Computed values

| Formula | Case | Method | Remark | Minimum N-Ti distance between adsorbate N and surface Ti [angstrom] | Largest change in N-H bond length on adsorption [angstrom] |
|---|---|---|---|---|---|
| NH2 adsorbate on TiN(111) capped with a saturated NH layer in place of the next N layer | molecular adsorption, coverage 1.08 nm⁻² | r²SCAN+rVV10 | an idealized termination; at best metastable, as a reacted form is lower in r2SCAN+rVV10; a bond of the surface opens | 1.92 | -0.015 |